With HSE06 hybrid DFT, we obtain for a (010)-oriented film of InTl4I5 (thickness ~10 Å, Au replacing the outermost In atoms) a calculated min. direct gap of 1.973 eV. Calculations on Sc2Mg3SiO8 in Cm with DD-RSH-CAM yield a calculated largest Eg near the Fermi energy of 7.398 eV and a calculated electronic gap between occupied and empty levels of 7.398 eV. With SOGGA11, we obtain for fluorite-type Al2Pt a D(E) averaged from about 0.4 eV below to about 0.4 eV above EF of 0.395 states/eV per atom. With PBE0, we obtain for vanadium on the tungsten site (next to 6 S) in MoWS2Se2 in P-6m2 (1 of 6 replaced) a calculated electronic gap between occupied and empty levels of 0.000 eV. Calculations on NpOI in P4/nmm with rVV10+SOC yield a largest local magnetic moment (spin contribution) of 3.602 μ_B and a highest atom-resolved orbital moment mL in absolute value of 2.896 μ_B. Calculations on a Mo_Ti center in IrTiSr in P4/nmm (1 of 8 replaced) with PET-OMat-S (machine-learned potential) yield an energy of substitution of 1.68 eV. With DFT (PBEsol), we obtain for the (10-10) face of NiPtFe2 in R-3m (4.5 Å slab) a D(E) averaged from about 0.2 eV below to about 0.2 eV above EF of 1.010 states/eV per atom, a spin polarization near the Fermi level of -53.26 % and a largest local magnetic moment (spin contribution) of 2.961 μ_B. With OFR2, we obtain for Al4ZnTi5 in P4/mmm a D(E) averaged from about 0.4 eV below to about 0.4 eV above EF of 0.874 states/eV per atom.